{"formula": "B4 MgSe", "xc": "GW (G₀W₀@PBE)", "calculated minimum direct band gap [eV]": 4.142, "expt.": "MgSe (zincblende, F-43m): band gap = 4.0 eV"}